DFT results

r2SCAN run on CdS (space group F4̄3m), in tension along [100], other stresses relaxed (remark: past the first instability in r2SCAN) finished: shortest Cd-S distance (among the unstrained crystal's neighbours, at the highest stress) = 2.87 Å, longest Cd-S distance (among the unstrained crystal's neighbours, at the highest stress) = 2.87 Å